tetragonal Zr<sub>3</sub>Au(110) slab [P4/mmm], 6.8 Å thick | hybrid DFT (HSE06) | density of states within about 0.2 eV of the Fermi energy 0.910 states/eV per atom
orthorhombic HfNb<sub>3</sub>CN<sub>2</sub>(100) slab [Imm2], 11.0 Å thick | DFT-PBEsol | density of states within about 0.2 eV of the Fermi energy 0.516 states/eV per atom
rhombohedral Sc<sub>2</sub>SiS [R-3m] | DFT (LDA) | density of states within about 0.2 eV of the Fermi energy 0.333 states/eV per atom | Fermi-surface average of v<sub>F</sub> 4.160 10⁵ m/s
rhombohedral MoNi<sub>2</sub>Si<sub>3</sub>(11-20) slab [R3m], 3.7 Å thick | DFT (r2SCAN) | density of states within about 0.2 eV of the Fermi energy 0.566 states/eV per atom
trigonal AgCu<sub>2</sub>(11-20) slab [P-3m1], 4.0 Å thick | SG4 (remark: doubtful: the k-mesh, or the interpolation on it, may be too coarse) | density of states within about 0.2 eV of the Fermi energy 0.305 states/eV per atom
monoclinic Mg<sub>3</sub>Pt<sub>7</sub> [C2/m] | DFT-PBEsol | density of states within about 0.2 eV of the Fermi energy 0.633 states/eV per atom | Voigt–Reuss–Hill shear modulus 80.98 GPa | Young's modulus E in the Hill approximation 213.2 GPa | Hill-averaged Poisson ratio 0.316 | longitudinal acoustic velocity (polycrystalline average) 4.364 km/s | S-wave velocity of the polycrystalline material 2.262 km/s
tetragonal V<sub>5</sub>RhPt<sub>4</sub>(110) slab [P4/mmm], 7.6 Å thick | optB88-vdW | density of states within about 0.2 eV of the Fermi energy 1.316 states/eV per atom
Fe<sub>2</sub>RhAu, film, in (100) orientation,, thickness ≈ 8 Å, indexed as {110} in the underlying tetragonal cell, Ag substituted for the outermost Au | DFT (r2SCAN) | density of states within about 0.2 eV of the Fermi energy 0.710 states/eV per atom | spin polarisation in the vicinity of the Fermi level -65.24 % | largest on-site spin moment 3.259 μ_B
rhombohedral Nb<sub>2</sub>Mo<sub>3</sub> [R-3m] | DFT (r2SCAN) | density of states within about 0.2 eV of the Fermi energy 0.533 states/eV per atom
NbRh [Pmma], (100) surface, 6.8 Å film | DFT (LDA) | density of states within about 0.2 eV of the Fermi energy 1.210 states/eV per atom
tetragonal MgMo<sub>2</sub>Si<sub>2</sub>(100) slab [P4/mbm], 6.6 Å thick | DFT-PBEsol | density of states within about 0.2 eV of the Fermi energy 1.027 states/eV per atom
orthorhombic NiTi [Pnma] | v2-sregTM | density of states within about 0.2 eV of the Fermi energy 0.903 states/eV per atom
tetragonal La<sub>2</sub>AsSe [P4/mmm] | DFT (LDA) | density of states within about 0.2 eV of the Fermi energy 0.411 states/eV per atom | Fermi-surface average of v<sub>F</sub> 6.193 10⁵ m/s
Pd<sub>4</sub>Au<sub>5</sub>, film, in (001) orientation,, film thickness ~12 Å, {100}-oriented with respect to the parent cubic axes, Cu in place of the outermost Au | hybrid DFT (HSE06) | density of states within about 0.2 eV of the Fermi energy 0.315 states/eV per atom
rhombohedral MgYPt<sub>4</sub>Al<sub>2</sub>(11-20) slab [R-3m], 10.7 Å thick | BEEF-vdW | density of states within about 0.2 eV of the Fermi energy 0.437 states/eV per atom
hexagonal FeNi<sub>2</sub>(10-10) slab [P-62m], 11.7 Å thick | HSE12 (remark: doubtful: the cells may be in different spin or electronic states, so their differences needn't come from the stated change) | density of states within about 0.2 eV of the Fermi energy 0.244 states/eV per atom | spin polarisation in the vicinity of the Fermi level -5.90 % | largest on-site spin moment 3.403 μ_B
orthorhombic Mg<sub>4</sub>La<sub>2</sub>PtAg [Amm2] | SCAN+rVV10 | density of states within about 0.2 eV of the Fermi energy 0.539 states/eV per atom
hexagonal Ti<sub>4</sub>GaGeN<sub>2</sub>(11-20) slab [P-6m2], 4.5 Å thick | DFT-PBEsol | density of states within about 0.2 eV of the Fermi energy 0.704 states/eV per atom
tetragonal MnGaAl<sub>2</sub>(100) slab [I4/mmm], 5.6 Å thick | SOGGA | density of states within about 0.2 eV of the Fermi energy 0.715 states/eV per atom | spin polarisation in the vicinity of the Fermi level -26.43 % | largest on-site spin moment 3.341 μ_B
Ca8Rh [Fm-3m], (111) surface, 19.1 Å film | HISS (remark: doubtful) | density of states within about 0.2 eV of the Fermi energy 0.667 states/eV per atom
Ru4FeIr4 [I4/mmm], (101) surface, 3.4 Å film | hybrid DFT (HSE06) | density of states within about 0.2 eV of the Fermi energy 0.556 states/eV per atom | spin polarisation in the vicinity of the Fermi level 5.58 % | largest on-site spin moment 3.588 μ_B
orthorhombic HfTi<sub>2</sub>C [Cmmm] | hybrid DFT (HSE06) | density of states within about 0.2 eV of the Fermi energy 0.510 states/eV per atom | Fermi-surface average of v<sub>F</sub> 4.028 10⁵ m/s
monoclinic NbCr<sub>2</sub>Se<sub>6</sub> [C2/m], ultrathin sheet, thickness of 2 layers | vdW-DF2 | density of states within about 0.2 eV of the Fermi energy 0.416 states/eV per atom | spin polarisation in the vicinity of the Fermi level 60.51 % | largest on-site spin moment 2.644 μ_B
rhombohedral MnPdS<sub>2</sub>(11-20) slab [R-3m], 6.2 Å thick | vdW-DF2 | density of states within about 0.2 eV of the Fermi energy 0.440 states/eV per atom | spin polarisation in the vicinity of the Fermi level 21.86 % | largest on-site spin moment 3.616 μ_B